Calculated properties

Task: estimate the r2SCAN with spin–orbit coupling result for copper indium gallium selenide (Cu$_2$InGaSe$_4$) in I-4, tetragonal (remark: The undoped crystal's own electrons and holes change the coefficient by 10 μV/K or more up to 10¹⁹ per cm³ at 600 K and up to 10²⁰ at 900 K, and the second set's often at heavier doping and lower temperature too. Those values, of which some even have their sign reversed, hang on the gap, and on giving electrons and holes the same relaxation time. r2SCAN usually makes a gap too narrow. HSE06 gives these bands a gap of 1.03 eV).
Answer: σ$_{aa}$/τ at zero doping and T = 300 K 0.0072 ×10¹⁸ per Ω m s, σ$_{aa}$/τ at zero doping and T = 600 K 0.28 ×10¹⁸ per Ω m s, σ$_{aa}$/τ at zero doping and T = 900 K 1.1 ×10¹⁸ per Ω m s, c-axis electrical conductivity per relaxation time σ/τ of the undoped material at room temperature 0.0069 ×10¹⁸ per Ω m s, c-axis electrical conductivity per relaxation time σ/τ of the undoped material at 600 K 0.26 ×10¹⁸ per Ω m s and c-axis electrical conductivity per relaxation time σ/τ of the undoped material at 900 K 1.0 ×10¹⁸ per Ω m s

Q: What does r2SCAN meta-GGA give for lutetium yttrium oxide (Lu$_{11}$Y$_5$O$_{24}$) in C2, monoclinic?
A: The 44 component of the elastic stiffness tensor in Voigt notation is 81.6 GPa, the 55 component of the elastic stiffness tensor in Voigt notation is 60.4 GPa, the 66 component of the elastic stiffness tensor in Voigt notation is 79.7 GPa, the 15 component of the elastic stiffness tensor in Voigt notation is -0.2 GPa, the 25 component of the elastic stiffness tensor in Voigt notation is 0.0 GPa and the 35 component of the elastic stiffness tensor in Voigt notation is 0.0 GPa.